Calculated properties

compound, space group, method, maximum local spin moment [Bohr magnetons]
lithium manganese orthosilicate (Li2MnSiO4), Fmm2, MS2, 4.318